compound & symmetry & theory & electronic heat capacity coefficient γ_el [mJ/(mol K²)] \\
\hline
ZnRuLu2 & P4/mmm & PBEsol with the coupling to phonons & 7.67 \\
AlAcSi & P-6m2 & PBEsol with the coupling to phonons & 1.66 \\